First-principles data

- amorphous InGaZnO4 of low density (5.24 g/cm³), O atom (bonded to 1 In, 1 Ga and 1 Zn at 1.82 to 2.06 Å), defect-free, quenched sample 1: r2SCAN with semicore states (remark: such values missed their lab check; a learned potential made the glass) ¹⁷O QCC (C_Q) 5.42 MHz